First-principles data

A (010) slab of Al5Ti [C2/m, monoclinic] (film 17.1 angstroms in thickness) was studied in PBEsol+DMFT, where its maximum PM-phase persistent d-shell moment equals 0.288 μB, its max. d-shell μ_inst equals 1.695 μB and its quasiparticle mass enhancement 1/Z equals 1.145.